First-principles data

1L WSSe (S side down) in contact with TiTe2 by r2SCAN+rVV10 with HSE06 band edges (remark: this method failed a lab check: a barrier's change between two contacts, against spectra) -> n-type Schottky barrier height 0.959 eV, p-type Schottky barrier height 0.971 eV
ZrH2(112) [I4/mmm]/SnWO4(010) [Pnna] interface by r2SCAN+rVV10 with HSE06 band edges (remark: this method failed a lab check: a barrier's change between two metals on one substrate) -> n-type Schottky barrier height 0.00369 eV, p-type Schottky barrier height 1.77 eV
Au(110) [Fm-3m]/Ca3AsN(100) [Pnma] interface by r2SCAN+rVV10 with HSE06 band edges (remark: this method failed a lab check: a barrier's change between two metals on one substrate) -> n-type Schottky barrier height 1.36 eV, p-type Schottky barrier height 0.274 eV
R-3m PdCoO2(0001) on P-4m2 InGaAs2(100) [zincblende (110)], fit 4 by r2SCAN+rVV10 with HSE06 band edges (remark: this method failed a lab check: a barrier's change between two metals on one substrate) -> n-type Schottky barrier height 0.0230 eV, p-type Schottky barrier height 0.536 eV
Fm-3m Ag(100) on I41/a BaMoO4(101), fit 3 by r2SCAN+rVV10 with HSE06 band edges (remark: this method failed a lab check: a barrier's change between two metals on one substrate) -> n-type Schottky barrier height 1.59 eV, p-type Schottky barrier height 3.94 eV
K(100) [Im-3m]/Bi2GeO5(100) [Cmc21] interface by r2SCAN+rVV10 with HSE06 band edges (remark: this method failed a lab check: a barrier's change between two metals on one substrate) -> n-type Schottky barrier height 0.562 eV, p-type Schottky barrier height 2.97 eV
Pd/AlAs(110) metal-semiconductor junction by r2SCAN with HSE06 band edges (remark: this method failed a lab check: a barrier's change between two contacts on one III–V crystal; this method failed a lab check: a barrier's change between two nitrides or other such compounds on Si or Ge) -> n-type Schottky barrier height 1.04 eV, p-type Schottky barrier height 0.958 eV [observed: Pd on AlAs: Schottky barrier for electrons 1 eV (300 K, n-type, highest reported value)]
Cd(0001)/Ca-ended CaTiO3(010) stack by r2SCAN+rVV10 with HSE06 band edges -> n-type Schottky barrier height 1.13 eV
LiPb(01-12) [R-3m]/AgAlS2(101) [I-42d] interface by r2SCAN+rVV10 with HSE06 band edges (remark: this method failed a lab check: a barrier's change between two metals on one substrate) -> n-type Schottky barrier height 1.25 eV, p-type Schottky barrier height 1.94 eV
NbC/CdTe(001) metal-semiconductor junction by r2SCAN with HSE06 band edges (remark: this method failed a lab check: a barrier's change between two contacts on one III–V crystal; this method failed a lab check: a barrier's change between two nitrides or other such compounds on Si or Ge) -> n-type Schottky barrier height 0.182 eV, p-type Schottky barrier height 1.06 eV
1L PdSe2 in contact with NbN(100) by r2SCAN+rVV10 with HSE06 band edges (remark: the sheet didn't stay whole; this method failed a lab check: a barrier's change between two contacts, against spectra) -> n-type Schottky barrier height 0.766 eV, p-type Schottky barrier height 1.48 eV
Mo(110)/BeO(10−10) stack by r2SCAN+rVV10 with HSE06 band edges -> n-type Schottky barrier height 5.09 eV